DFT results

La₉Ga₄(1 0 1) in I4/m, slab thickness = 14.0 Å
functional: HSE06 hybrid DFT
work function Φ: 2.74 eV

Mg₄CuIn in C2/c
functional: HSE06 hybrid DFT
electronic DOS in a window of about ±0.4 eV centered on the Fermi energy: 0.318 states/eV per atom

LaRuSn₃(1 0 0) in I4mm, slab thickness = 4.7 Å
functional: PET-OMat-S (machine-learned potential)
γ_surf: 0.77 J/m^2

MgHgSe₂ in P1, gold-on-mercury substitution (site 2 of 2), doped with 12.5% gold
functional: DSH
theoretical maximum gap around the Fermi energy: 1.353 eV
theoretical energy separation between the highest filled and lowest empty states: 1.353 eV
net μ_spin per cell: 1 Bohr magnetons
largest atomic spin magnetic moment: 0.335 Bohr magnetons